Crystal & Space group & Functional & Result \\
\hline
CaGaSn$_{2}$ & No. 139 & r2SCAN & average atomic basin volume of calcium from Bader analysis 14.1 Å³; average atomic basin volume of gallium from Bader analysis 24.5 Å³; average atomic basin volume of tin from Bader analysis 30.0 Å³ \\
BaAu$_{5}$Ga$_{2}$ & No. 62 & r2SCAN & average atomic basin volume of barium from Bader analysis 24.7 Å³; average atomic basin volume of gold from Bader analysis 22.8 Å³; average atomic basin volume of gallium from Bader analysis 13.5 Å³ \\
Au$_{7}$GaBi$_{2}$ & No. 115 & r2SCAN & average atomic basin volume of gold from Bader analysis 20.9 Å³; average atomic basin volume of gallium from Bader analysis 14.3 Å³; average atomic basin volume of bismuth from Bader analysis 23.9 Å³ \\
Ca$_{5}$RhAu$_{4}$ & No. 123 & r2SCAN & average atomic basin volume of calcium from Bader analysis 13.5 Å³; average atomic basin volume of rhodium from Bader analysis 29.4 Å³; average atomic basin volume of gold from Bader analysis 32.4 Å³ \\
Zn2Ga5Al5 & C2/m & r2SCAN & average atomic basin volume of zinc from Bader analysis 18.7 Å³; average atomic basin volume of gallium from Bader analysis 20.4 Å³; average atomic basin volume of aluminum from Bader analysis 13.5 Å³ \\
C8H10Br2CdN6O2 & P-1 & r²SCAN+rVV10 & average atomic basin volume of cadmium from Bader analysis 18.3 Å³; average atomic basin volume of carbon from Bader analysis 7.8 Å³; average atomic basin volume of oxygen from Bader analysis 17.2 Å³; average atomic basin volume of nitrogen from Bader analysis 14.5 Å³; average atomic basin volume of hydrogen from Bader analysis 4.2 Å³; average atomic basin volume of bromine from Bader analysis 40.8 Å³ \\
RbTi2Br6 & C2/m & r²SCAN+U+rVV10 & average atomic basin volume of rubidium from Bader analysis 28.9 Å³; average atomic basin volume of titanium from Bader analysis 11.3 Å³; average atomic basin volume of bromine from Bader analysis 37.4 Å³ \\
Ga3Sn(BO3)4 & R32 & r2SCAN & average atomic basin volume of gallium from Bader analysis 6.9 Å³; average atomic basin volume of tin from Bader analysis 14.4 Å³; average atomic basin volume of boron from Bader analysis 1.4 Å³; average atomic basin volume of oxygen from Bader analysis 12.6 Å³ \\
Re7B3 & P63mc & r2SCAN & average atomic basin volume of rhenium from Bader analysis 13.9 Å³; average atomic basin volume of boron from Bader analysis 7.4 Å³ \\
Ru$_{2}$AlSn & No. 225 & r2SCAN & average atomic basin volume of ruthenium from Bader analysis 19.4 Å³; average atomic basin volume of aluminum from Bader analysis 5.8 Å³; average atomic basin volume of tin from Bader analysis 14.5 Å³ \\
Na2SbO(OH)5 & P-1 & r2SCAN & average atomic basin volume of sodium from Bader analysis 8.7 Å³; average atomic basin volume of antimony from Bader analysis 9.0 Å³; average atomic basin volume of oxygen from Bader analysis 16.1 Å³; average atomic basin volume of hydrogen from Bader analysis 1.6 Å³ \\
fluorite-type BaCl$_{2}$ & - & r²SCAN+rVV10 & average atomic basin volume of barium from Bader analysis 26.5 Å³; average atomic basin volume of chlorine from Bader analysis 33.1 Å³ \\
Ba2GaO3F & P4/nmm & r2SCAN & average atomic basin volume of barium from Bader analysis 22.8 Å³; average atomic basin volume of gallium from Bader analysis 7.9 Å³; average atomic basin volume of oxygen from Bader analysis 13.4 Å³; average atomic basin volume of fluorine from Bader analysis 16.0 Å³ \\
ScNiZn$_{4}$ & No. 51 & r2SCAN & average atomic basin volume of scandium from Bader analysis 12.0 Å³; average atomic basin volume of nickel from Bader analysis 14.8 Å³; average atomic basin volume of zinc from Bader analysis 15.8 Å³ \\
Sr2GeS4 & Ama2 & r²SCAN+rVV10 & average atomic basin volume of strontium from Bader analysis 19.3 Å³; average atomic basin volume of germanium from Bader analysis 12.5 Å³; average atomic basin volume of sulfur from Bader analysis 31.7 Å³ \\
Sr2InRuO6 & C2/m & r2SCAN & average atomic basin volume of strontium from Bader analysis 16.1 Å³; average atomic basin volume of indium from Bader analysis 10.9 Å³; average atomic basin volume of ruthenium from Bader analysis 9.6 Å³; average atomic basin volume of oxygen from Bader analysis 12.9 Å³ \\
Cu4P3Se4 & P-1 & r2SCAN & average atomic basin volume of copper from Bader analysis 14.5 Å³; average atomic basin volume of phosphorus from Bader analysis 17.0 Å³; average atomic basin volume of selenium from Bader analysis 27.9 Å³ \\
Ni$_{5}$Cu$_{7}$ & No. 65 & r2SCAN & average atomic basin volume of nickel from Bader analysis 11.1 Å³; average atomic basin volume of copper from Bader analysis 10.9 Å³ \\
Na$_{3}$Nd(BO$_{3}$)$_{2}$ & No. 14 & r2SCAN & average atomic basin volume of sodium from Bader analysis 8.6 Å³; average atomic basin volume of neodymium from Bader analysis 16.0 Å³; average atomic basin volume of boron from Bader analysis 1.8 Å³; average atomic basin volume of oxygen from Bader analysis 16.9 Å³ \\
CaMg$_{3}$Al$_{2}$ & No. 12 & r2SCAN & average atomic basin volume of calcium from Bader analysis 15.5 Å³; average atomic basin volume of magnesium from Bader analysis 10.9 Å³; average atomic basin volume of aluminum from Bader analysis 44.8 Å³ \\
C$_{11}$H$_{12}$O$_{7}$S & No. 11 & r²SCAN+rVV10 & average atomic basin volume of carbon from Bader analysis 8.9 Å³; average atomic basin volume of hydrogen from Bader analysis 4.5 Å³; average atomic basin volume of oxygen from Bader analysis 17.8 Å³; average atomic basin volume of sulfur from Bader analysis 17.4 Å³ \\
MgP & P42/mnm & r2SCAN & average atomic basin volume of magnesium from Bader analysis 7.0 Å³; average atomic basin volume of phosphorus from Bader analysis 38.1 Å³ \\
Ca$_{2}$Zn$_{4}$Ga$_{3}$Ge & No. 115 & r2SCAN & average atomic basin volume of calcium from Bader analysis 14.5 Å³; average atomic basin volume of zinc from Bader analysis 18.3 Å³; average atomic basin volume of gallium from Bader analysis 21.4 Å³; average atomic basin volume of germanium from Bader analysis 22.9 Å³ \\
Sc$_{6}$AuP$_{2}$Se$_{3}$ & No. 12 & r2SCAN & average atomic basin volume of scandium from Bader analysis 11.1 Å³; average atomic basin volume of gold from Bader analysis 31.5 Å³; average atomic basin volume of phosphorus from Bader analysis 27.8 Å³; average atomic basin volume of selenium from Bader analysis 29.3 Å³ \\
IrWSe$_{4}$ & No. 8 & r²SCAN+rVV10 & average atomic basin volume of iridium from Bader analysis 16.3 Å³; average atomic basin volume of tungsten from Bader analysis 13.8 Å³; average atomic basin volume of selenium from Bader analysis 24.9 Å³ \\
YIr$_{2}$Al$_{2}$ & No. 129 & r2SCAN & average atomic basin volume of yttrium from Bader analysis 15.1 Å³; average atomic basin volume of iridium from Bader analysis 30.9 Å³; average atomic basin volume of aluminum from Bader analysis 6.2 Å³ \\
Pt$_{8}$Zn$_{2}$Al & No. 12 & r2SCAN & average atomic basin volume of platinum from Bader analysis 17.2 Å³; average atomic basin volume of zinc from Bader analysis 10.0 Å³; average atomic basin volume of aluminum from Bader analysis 5.1 Å³ \\
Sc$_{5}$Ga$_{3}$Al & No. 193 & r2SCAN & average atomic basin volume of scandium from Bader analysis 12.8 Å³; average atomic basin volume of gallium from Bader analysis 30.1 Å³; average atomic basin volume of aluminum from Bader analysis 23.0 Å³ \\
Tl$_{3}$VF$_{6}$ & No. 166 & r²SCAN+U & average atomic basin volume of thallium from Bader analysis 30.5 Å³; average atomic basin volume of vanadium from Bader analysis 7.6 Å³; average atomic basin volume of fluorine from Bader analysis 14.9 Å³ \\
MoSi2-type Hf$_{2}$Cu & - & r2SCAN & average atomic basin volume of hafnium from Bader analysis 17.8 Å³; average atomic basin volume of copper from Bader analysis 18.8 Å³ \\
Ca3Ir2B & C2/c & r2SCAN & average atomic basin volume of calcium from Bader analysis 14.9 Å³; average atomic basin volume of iridium from Bader analysis 36.4 Å³; average atomic basin volume of boron from Bader analysis 13.7 Å³ \\
VAl & No. 51 & r2SCAN & average atomic basin volume of vanadium from Bader analysis 13.8 Å³; average atomic basin volume of aluminum from Bader analysis 14.9 Å³ \\